First-principles data

* CaFAt (P4/nmm): r²SCAN+D3(BJ) heat of formation -3.08 eV per atom
* TaFeIr$_6$ (Pmma): GGA-PBEsol (remark: not the ground state) heat of formation -0.34 eV per atom
* Li$_2$MgSnS$_4$ (Pc): GGA-PBEsol heat of formation -1.07 eV per atom
* Pb$_8$Se$_3$TeS$_4$ (Pm): GGA-PBEsol heat of formation -0.50 eV per atom
* Pt5NiGe3 (Amm2): r²SCAN+rVV10 heat of formation -0.37 eV per atom
* NiSn$_4$ (P4/nbm): GGA-PBEsol heat of formation -0.15 eV per atom
* La$_6$In$_2$N (Fm-3m): DFT-LDA (remark: doubtful: it includes the strain energy of another functional's geometry) heat of formation -0.62 eV per atom
* Li8O2Br3Cl (Amm2): HSE heat of formation -1.83 eV per atom
* Ba2Au6ZnGa (R-3m): HSE (remark: doubtful: it includes the strain energy of another functional's geometry) heat of formation -0.50 eV per atom
* Ca3Pd2Au (P4/mmm): GGA-PBEsol heat of formation -0.67 eV per atom
* HfPt$_4$S$_4$Se$_6$ (Cm): r²SCAN+D3(BJ) heat of formation -0.67 eV per atom
* LuSb₅TeO₁₂ (P1, #1): r²SCAN+rVV10 (remark: doubtful: it includes the strain energy of another functional's geometry) heat of formation -1.73 eV per atom